Calculated properties

formula & symmetry & functional & unscreened plasma frequency [eV] & r.m.s. Fermi speed [×10⁵ m/s] & ρλ [×10⁻¹⁶ Ω m²] & lowest Drude plasma frequency [eV] & ħω_p (max) [eV] & electrical resistivity times electron mean free path (ρ·λ) for transport along the best axis [×10⁻¹⁶ Ω m²] \\
\hline
Y2Si & Pnma & r2SCAN meta-GGA & 1.69 & 2.75 & 52.3 & 1.19 & 2.14 & 33.8 \\
SrAg4Ga2 & Cmmm & r2SCAN meta-GGA & 5.70 & 8.41 & 13.4 & 5.41 & 6.03 & 11.9 \\